Relaxed structures from a DFT study of the reaction SiH2I2* → SiHI2* + H* on Si-terminated Mo3Si(110) precovered with 7.4 Br per nm²

They can include metastable forms and reference structures, such as a clean host or a free molecule. Learned potentials proposed many of the starting structures, and made any amorphous part.

A slab (Br10Mo48Si24), relaxed in rev-vdW-DF2 with the first 32 atoms held:
82
Lattice="11.9807 0 0 -3.9936 11.2955 0 0 0 27.5" pbc="T T F"
Si 5.99 0 6
Si 9.984 1.412 6
Si 1.997 2.824 6
Si 5.99 4.236 6
Si -1.997 5.648 6
Si 1.997 7.06 6
Si 5.99 8.472 6
Si -1.997 9.884 6
Mo 0.499 0.706 6.865
Mo 3.494 0.706 6.865
Mo -0.499 3.53 6.865
Mo 8.486 3.53 6.865
Mo 4.493 6.354 6.865
Mo 7.488 6.354 6.865
Mo 0.499 9.178 6.865
Mo 3.494 9.178 6.865
Mo 7.987 0.706 7.729
Mo 5.99 2.118 7.729
Mo 3.994 3.53 7.729
Mo 1.997 4.942 7.729
Mo 0 6.354 7.729
Mo -1.997 7.766 7.729
Mo 7.987 9.178 7.729
Mo 5.99 10.589 7.729
Mo 1.498 2.118 8.594
Mo 10.483 2.118 8.594
Mo 6.489 4.942 8.594
Mo 9.485 4.942 8.594
Mo 2.496 7.766 8.594
Mo 5.491 7.766 8.594
Mo -1.498 10.589 8.594
Mo 1.498 10.589 8.594
Si 4.013 1.409 9.416
Si 7.971 2.83 9.421
Si 0.005 4.243 9.448
Si 4.021 5.649 9.443
Si 7.997 7.074 9.418
Si -0.009 8.483 9.425
Si 7.989 11.281 9.447
Si 3.987 9.9 9.461
Mo 9.446 0.664 10.334
Mo 2.567 3.594 10.279
Mo 1.466 6.292 10.338
Mo -1.442 6.426 10.298
Mo 6.513 9.251 10.336
Mo 6.548 0.81 10.366
Mo 5.429 3.423 10.389
Mo -2.55 9.117 10.38
Mo 2.009 0.734 11.11
Mo -0.002 2.13 11.121
Mo 9.984 3.524 11.141
Mo 7.987 4.942 11.093
Mo 5.99 6.39 11.105
Mo 2.001 9.146 11.105
Mo 0.014 10.596 11.108
Mo 3.992 7.771 11.159
Mo 8.32 7.576 12.037
Mo -0.345 7.853 12.037
Mo 7.66 2.358 12.145
Mo 0.463 4.903 12.091
Mo 3.504 5.067 12.062
Mo 4.481 10.507 12.082
Mo 7.531 10.743 12.069
Mo 4.285 1.85 12.192
Si 1.988 2.923 12.654
Si 6.016 4.296 12.669
Si -1.93 5.665 12.688
Si -1.98 9.94 12.735
Si 1.988 11.255 12.664
Si 10.033 1.429 12.865
Si 1.987 7.019 12.886
Si 5.998 8.517 12.858
Br 4.73 5.024 14.479
Br 8.777 6.521 14.522
Br -0.57 8.916 14.461
Br 3.18 10.596 14.549
Br -3.435 10.726 14.531
Br 7.405 2.775 14.637
Br 3.962 1.609 14.713
Br 10.656 2.145 14.985
Br 5.828 8.335 15.146
Br 2.166 7.158 15.181
